Q: What does r2SCAN ΔSCF give for gallium-site tin paired with arsenic-site carbon in GaAs (charge 0, atom: As with 3 Ga at 2.46 to 2.48 Å and 1 Sn at 2.64 Å, 2.6 Å from the defect) (remark: such values missed their lab check; one k-point can split like atoms by about 0.3 eV)?
A: The core-level As 3d binding-energy shift (relative to the perfect crystal) is 0.17 eV, the initial-state part of the As 3d shift (relative to the perfect crystal) is 0.22 eV and the final-state (screening) part of the As 3d shift (relative to the perfect crystal) is -0.05 eV.

Q: What does HSE06 ΔSCF on r2SCAN geometries give for S on As's site next to a vacancy of Ga in CuAu-I ordered InGaAs2 (space group P-4m2) (In and Ga in alternate (001) planes (the real alloy is mostly random), charge -2, atom: As with 1 Ga at 2.43 Å and 2 In at 2.59 Å, 2.2 Å from the defect) (remark: such values missed their lab check; one k-point can split like atoms by about 0.3 eV)?
A: The core-level As 3d binding-energy shift (relative to the perfect crystal) is -1.03 eV.